| Crystal | Symmetry | Case | Functional | Remark | Result |
|---|---|---|---|---|---|
| RuTi | Pm-3m | Mg on Ti's site, rich limits set by the pure elements or spontaneous vacancies, ignoring other compounds | r2SCAN | not checked against measurements; may not be converged with the cell's size | solution energy of Mg under Ru-rich conditions, relative to bulk Mg -0.64 eV; solution energy of Mg under Ti-rich conditions, relative to bulk Mg 1.06 eV |
| nickel interstitial in amorphous GeS2 | - | charge state 0, ground-state site in each structural model, averaged over models | HSE06 on r2SCAN geometries | not checked against measurements; a learned potential made the glass; the guest binds to a flaw of the glass in some cells; the glass settled further in some cells | dissolution energy with respect to a free Ni atom -3.97 eV |